Simulation summary

Task: estimate the PBEsol result for the (100) surface of CuBiOTe (P4/nmm) (4.0 Å film).
Answer: γ_surf 0.4 J m⁻²

Q: What does LDA give for MnCrGe2 (110) (No. 225) (6.2 Å slab)?
A: The magnetization M is 0.9 Bohr magnetons per atom.

Q: What does PBE give for a neutral S vacancy (3-fold site) in HfGeZr2S8 (P-42m) (24-atom cell, from the pure elements)?
A: The formation energy is 1.3 eV.

Q: What does PBE give for wurtzite GaN (P63mc)?
A: The calculated E_g^dir is 1.744 eV.
As measured, GaN (P63mc) has a band gap of 3.42 eV (wurtzite).

Q: What does PBE give for MnFeNi (No. 107)?
A: The DOS within ~0.4 eV of E_F is 1.181 states/eV per atom and the max. atomic spin moment m_s is 2.172 μ_B.

Q: What does vdW-DF-C09 give for a (001) surface slab of RbBr (thickness ≈ 10 Å, Cs substituted for the outermost Rb)?
A: The E_vac − E_VBM is 5.1 eV.

Task: estimate the PBE+D3(BJ) result for Li2SnN2 (11-20) (No. 164) (6.5 Å slab).
Answer: E_vac − E_VBM 4.3 eV

Task: estimate the LDA+U result for CuSnO2 (P4mm).
Answer: average band velocity magnitude at E_F 3.517 10⁵ m/s